Simulation summary

NH₂N* → NHN* + H* on the N-terminated ε-TaN(101̄1) surface; harmonic transition-state theory on RPBE//rev-vdW-DF2; log10 of the rate constant of the forward reaction in s⁻¹ at 200 °C: 3.0; log10 of the rate constant of the forward reaction in s⁻¹ at 300 °C: 4.7; log10 of the rate constant of the forward reaction in s⁻¹ at 400 °C: 5.9; log10 of the reverse rate coefficient in s⁻¹ per surface site at 300 °C, for unit coverages of the reacting species: -3.9
Langmuir–Hinshelwood step ZnBr(a) + H(a) → Zn(a) + HBr(a) on the (110) face of W; harmonic transition-state theory on rev-vdW-DF2 (remark: this method missed its lab check on barriers; a lower path, on which other bonds change too, may exist; no saddle, and the path may rise further); log10(kf/s⁻¹) at 200 °C, per site at unit coverages: -7.8; log10(kf/s⁻¹) at 300 °C, per site at unit coverages: -3.9; log10(kf/s⁻¹) at 400 °C, per site at unit coverages: -1.2; log10 of the reverse rate coefficient in s⁻¹ per surface site at 300 °C, for unit coverages of the reacting species: 12.5
reaction Ru(PhEt)(chd)* + O* → Ru(cyclo[CH2CHCHCHCHCH])(PhEt)* + OH* on Ru(0001) precovered with 5.0 O per nm², 1.59 nm² cell, PhEt: ethylbenzene, chd: 1,3-cyclohexadiene; harmonic transition-state theory on r²SCAN+rVV10//rev-vdW-DF2 (remark: the same calculation in rev-vdW-DF2 missed its lab check on clean surfaces' barriers; may be too fast, as any rise to the separated fragments isn't counted); log10(kf/s⁻¹) at 200 °C, per site at unit coverages: -8.6; log10(kf/s⁻¹) at 300 °C, per site at unit coverages: -4.7; log10(kf/s⁻¹) at 400 °C, per site at unit coverages: -2.0
the reaction Cu(Cp)* + H* → Cu* + CpH* on Al-terminated θ-CuAl2(001); harmonic transition-state theory on RPBE//rev-vdW-DF2 (remark: the saddle is only one stage's, and another may be higher; DFT didn't follow the whole path); log10(kf/s⁻¹) at 200 °C, per site at unit coverages: 1.4; log10(kf/s⁻¹) at 300 °C, per site at unit coverages: 3.3; log10(kf/s⁻¹) at 400 °C, per site at unit coverages: 4.6
the reaction H2O2* → 2 OH* on Ir(111); harmonic transition-state theory on RPBE//rev-vdW-DF2; log10 of the rate constant of the forward reaction in s⁻¹ at 200 °C: 11.4; log10 of the rate constant of the forward reaction in s⁻¹ at 300 °C: 11.7; log10 of the rate constant of the forward reaction in s⁻¹ at 400 °C: 11.8; log10 of the reverse rate coefficient in s⁻¹ per surface site at 300 °C, for unit coverages of the reacting species: -5.2; log10 γ at 300 °C, γ = reaction probability per gas-surface collision: -3.6
reaction Rh(acac)(CO)2* → Rh(CO)2* + acac* on Rh(111) precovered with 10.2 H per nm², 1.57 nm² cell, acac: acetylacetonate; harmonic transition-state theory on optB88-vdW//rev-vdW-DF2 (remark: the same calculation in rev-vdW-DF2 missed its lab check on clean surfaces' barriers; the barrier may be too high, as the path starts above the reactants' lowest state; may be too fast, as any rise to the separated fragments isn't counted); log10 of the rate constant of the forward reaction in s⁻¹ at 200 °C: -1.8; log10 of the rate constant of the forward reaction in s⁻¹ at 300 °C: 0.8; log10 of the rate constant of the forward reaction in s⁻¹ at 400 °C: 2.7; log10 of the reactive sticking coefficient at 300 °C, neglecting site blocking by the layer: 0.0
the reaction CH2CC* → CHCC* + H* on Mo(111); harmonic transition-state theory on rev-vdW-DF2 (remark: this method missed its lab check on barriers); log10 of the rate constant of the forward reaction in s⁻¹ at 200 °C: 6.9; log10 of the rate constant of the forward reaction in s⁻¹ at 300 °C: 8.0; log10 of the rate constant of the forward reaction in s⁻¹ at 400 °C: 8.8; log10 of the reverse rate coefficient in s⁻¹ per surface site at 300 °C, for unit coverages of the reacting species: 6.4
decomposition of adsorbed SiIN(C(CH₃)(NCH(CH₃)₂))(CH(CH₃)₂) to adsorbed SiN(C(CH₃)(NCH(CH₃)₂))(CH(CH₃)₂) and an adsorbed iodine atom on the Ni termination of δ-Ni₂Si(100) (indexed with b < a < c); harmonic transition-state theory on RPBE//rev-vdW-DF2 (remark: the barrier may be too low, as DFT didn't follow the whole path); log10 of the rate constant of the forward reaction in s⁻¹ at 200 °C: 12.2; log10 of the rate constant of the forward reaction in s⁻¹ at 300 °C: 12.2; log10 of the rate constant of the forward reaction in s⁻¹ at 400 °C: 12.3
reaction Ti(N(CH3)2)2(NH2)Cl* → Ti(N(CH3)2)2Cl* + NH2* on N/Ti-terminated TiN(100); harmonic transition-state theory on RPBE//rev-vdW-DF2; log10 of the rate constant of the forward reaction in s⁻¹ at 200 °C: -1.3; log10 of the rate constant of the forward reaction in s⁻¹ at 300 °C: 1.4; log10 of the rate constant of the forward reaction in s⁻¹ at 400 °C: 3.3; log10 of the reverse rate coefficient in s⁻¹ per surface site at 300 °C, for unit coverages of the reacting species: 8.2
CHCC* fragmentation step giving CH* + C2* on an IrAl(110) slab with an Al/Ir mixed termination; harmonic transition-state theory on optB88-vdW//rev-vdW-DF2 (remark: the same calculation in rev-vdW-DF2 missed its lab check on barriers); log10 of the rate constant of the forward reaction in s⁻¹ at 200 °C: 3.1; log10 of the rate constant of the forward reaction in s⁻¹ at 300 °C: 4.8; log10 of the rate constant of the forward reaction in s⁻¹ at 400 °C: 6.0; log10 of the reverse rate coefficient in s⁻¹ per surface site at 300 °C, for unit coverages of the reacting species: 2.8
reaction SiClI3* → SiI3* + Cl* on Si-terminated ZrSi2(021) (axes c < a < b); harmonic transition-state theory on rev-vdW-DF2 (remark: this method missed its lab check on barriers; the path may rise further; only an estimate, as no saddle converged); log10 of the rate constant of the forward reaction in s⁻¹ at 200 °C: 11.7; log10 of the rate constant of the forward reaction in s⁻¹ at 300 °C: 11.7; log10 of the rate constant of the forward reaction in s⁻¹ at 400 °C: 11.7; log10 of the reverse rate coefficient in s⁻¹ per surface site at 300 °C, for unit coverages of the reacting species: -1.4; log10 γ at 300 °C, γ = reaction probability per gas-surface collision: 0.0
cleavage of chlorine from surface-bound SiCl₃N(CH₃)₂, with SiCl₂N(CH₃)₂ and Cl both staying adsorbed, on NiSi₂(111) terminated by silicon; harmonic transition-state theory on RPBE//rev-vdW-DF2 (remark: the reactant is unbound in this method, so this means little); log10 of the rate constant of the forward reaction in s⁻¹ at 200 °C: -2.3; log10 of the rate constant of the forward reaction in s⁻¹ at 300 °C: 0.1; log10 of the rate constant of the forward reaction in s⁻¹ at 400 °C: 1.8
the reaction Mo(N(CH3)2)4(NH2)* → Mo(N(CH3)2)4(NH)* + H* on Mo/N-terminated β-Mo2N(001); harmonic transition-state theory on optB88-vdW//rev-vdW-DF2 (remark: the same calculation in rev-vdW-DF2 missed its lab check on barriers); log10 of the rate constant of the forward reaction in s⁻¹ at 200 °C: 2.1; log10 of the rate constant of the forward reaction in s⁻¹ at 300 °C: 4.0; log10 of the rate constant of the forward reaction in s⁻¹ at 400 °C: 5.3; log10 of the reverse rate coefficient in s⁻¹ per surface site at 300 °C, for unit coverages of the reacting species: -1.3
SiCl₃CH₂CHCH₂(ads) → CH₂CHCH₂(ads) + SiCl₃(ads) on RhSi(011) with Si termination, MnP structure type, axes b < a < c; harmonic transition-state theory on r²SCAN+rVV10//rev-vdW-DF2 (remark: the same calculation in rev-vdW-DF2 missed its lab check on barriers); log10 of the rate constant of the forward reaction in s⁻¹ at 200 °C: -2.2; log10 of the rate constant of the forward reaction in s⁻¹ at 300 °C: 0.6; log10 of the rate constant of the forward reaction in s⁻¹ at 400 °C: 2.7; log10 of the reverse rate coefficient in s⁻¹ per surface site at 300 °C, for unit coverages of the reacting species: -7.6; log10 γ at 300 °C, γ = reaction probability per gas-surface collision: -8.0
the reaction Al(CH3CH(CH2)CH3)2Cl* → Al(CH3CH(CH2)CH3)Cl* + CH3CH(CH2)CH3* on Al-terminated Al3Ta(110); harmonic transition-state theory on rev-vdW-DF2 (remark: this method missed its lab check on barriers; a pose with a barely broken bond is lower); log10 of the rate constant of the forward reaction in s⁻¹ at 200 °C: 10.8; log10 of the rate constant of the forward reaction in s⁻¹ at 300 °C: 11.1; log10 of the rate constant of the forward reaction in s⁻¹ at 400 °C: 11.3
SiCl(ads) + H(ads) → HCl(ads) + Si(ads) on Si-terminated CoSi₂(111); harmonic transition-state theory on rev-vdW-DF2 (remark: this method missed its lab check on barriers); log10(kf/s⁻¹) at 200 °C, per site at unit coverages: -4.0; log10(kf/s⁻¹) at 300 °C, per site at unit coverages: -0.9; log10(kf/s⁻¹) at 400 °C, per site at unit coverages: 1.4; log10 of the reverse rate coefficient in s⁻¹ per surface site at 300 °C, for unit coverages of the reacting species: 8.9
the reaction SiCl2OCH(CH3)2* → SiClOCH(CH3)2* + Cl* on Si-terminated C49-TiSi2(021) (axes a < c < b); harmonic transition-state theory on optB88-vdW//rev-vdW-DF2 (remark: the same calculation in rev-vdW-DF2 missed its lab check on barriers; the barrier may be too low, as DFT didn't follow the whole path); log10 of the rate constant of the forward reaction in s⁻¹ at 200 °C: 8.6; log10 of the rate constant of the forward reaction in s⁻¹ at 300 °C: 9.3; log10 of the rate constant of the forward reaction in s⁻¹ at 400 °C: 9.9; log10 of the reverse rate coefficient in s⁻¹ per surface site at 300 °C, for unit coverages of the reacting species: 5.9
reaction AlF* → Al* + F* on Al-terminated γ-TiAl(110); harmonic transition-state theory on r²SCAN+rVV10//rev-vdW-DF2 (remark: the same calculation in rev-vdW-DF2 missed its lab check on barriers; the saddle has no imaginary mode on a rigid slab; the energy of spin polarization is rev-vdW-DF2's; the slab's lower magnetic state isn't used); log10 of the rate constant of the forward reaction in s⁻¹ at 200 °C: 1.4; log10 of the rate constant of the forward reaction in s⁻¹ at 300 °C: 3.3; log10 of the rate constant of the forward reaction in s⁻¹ at 400 °C: 4.6; log10 of the reverse rate coefficient in s⁻¹ per surface site at 300 °C, for unit coverages of the reacting species: 11.9; log10 γ at 300 °C, γ = reaction probability per gas-surface collision: 0.0
the reaction CH3C(CH)CH2* → CH3C(CH)CH* + H* on Al/Rh-terminated RhAl(110); harmonic transition-state theory on r²SCAN+rVV10//rev-vdW-DF2 (remark: the same calculation in rev-vdW-DF2 missed its lab check on barriers); log10 of the rate constant of the forward reaction in s⁻¹ at 200 °C: 8.1; log10 of the rate constant of the forward reaction in s⁻¹ at 300 °C: 9.0; log10 of the rate constant of the forward reaction in s⁻¹ at 400 °C: 9.7; log10 of the reverse rate coefficient in s⁻¹ per surface site at 300 °C, for unit coverages of the reacting species: 8.5
surface reaction COOH* → CO₂* + H* on the Si-terminated PtSi(011) surface (axes b < a < c); harmonic transition-state theory on optB88-vdW//rev-vdW-DF2 (remark: the same calculation in rev-vdW-DF2 missed its lab check on barriers); log10 of the rate constant of the forward reaction in s⁻¹ at 200 °C: 5.1; log10 of the rate constant of the forward reaction in s⁻¹ at 300 °C: 6.2; log10 of the rate constant of the forward reaction in s⁻¹ at 400 °C: 6.9; log10 of the reverse rate coefficient in s⁻¹ per surface site at 300 °C, for unit coverages of the reacting species: 1.0
reaction CHCCHCHC* → CCHCHC* + CH* on Mo/Si-terminated tetragonal MoSi2(110); harmonic transition-state theory on RPBE//rev-vdW-DF2; log10 of the rate constant of the forward reaction in s⁻¹ at 200 °C: -1.0; log10 of the rate constant of the forward reaction in s⁻¹ at 300 °C: 1.5; log10 of the rate constant of the forward reaction in s⁻¹ at 400 °C: 3.3; log10 of the reverse rate coefficient in s⁻¹ per surface site at 300 °C, for unit coverages of the reacting species: -2.7
*Al(CH₃CH(CH₂)CH₃)3 + *NiCl₂ → *Al(CH₃CH(CH₂)CH₃)3Cl + *NiCl step over the Al–Ni-terminated NiAl (110) facet; harmonic transition-state theory on rev-vdW-DF2 (remark: this method missed its lab check on barriers; DFT didn't follow the whole path); log10(kf/s⁻¹) at 200 °C, per site at unit coverages: 4.8; log10(kf/s⁻¹) at 300 °C, per site at unit coverages: 6.2; log10(kf/s⁻¹) at 400 °C, per site at unit coverages: 7.2; log10 of the reverse rate coefficient in s⁻¹ per surface site at 300 °C, for unit coverages of the reacting species: 8.7
cleavage of fluorine from surface-bound TiF₂, with TiF and F both staying adsorbed, on Al₃Ti(110) terminated by aluminum; harmonic transition-state theory on r²SCAN+rVV10//rev-vdW-DF2 (remark: the same calculation in rev-vdW-DF2 missed its lab check on barriers); log10 of the rate constant of the forward reaction in s⁻¹ at 200 °C: 3.4; log10 of the rate constant of the forward reaction in s⁻¹ at 300 °C: 5.2; log10 of the rate constant of the forward reaction in s⁻¹ at 400 °C: 6.5; log10 of the reverse rate coefficient in s⁻¹ per surface site at 300 °C, for unit coverages of the reacting species: 9.1